Computed values

With HISS, we obtain for the Cl dopant at the O site of amorphous In-Zn-O with cation ratio In:Zn = 1:5 (remark: a learned potential made the glass; not checked against measurements; a lower hop is often missed; one hop doesn't show how mobile it is; the sites that gave a value needn't be typical) a SD of the lowest hop barrier over sites, Cl hopping at charge +1 of 0.72 eV.
Calculations on hydrogen interstitial (H_i) in a-In-Si-Zn-O with In:Si:Zn = 3:1:2 with HISS (remark: a learned potential made the glass; not checked against measurements; in r2SCAN it would probably ionise first at some sites; a larger cell would probably lower r2SCAN's barrier at some sites) yield a site-to-site spread (SD) of the lowest single-jump barrier, metal-site H to OH, q = -1 of 0.45 eV.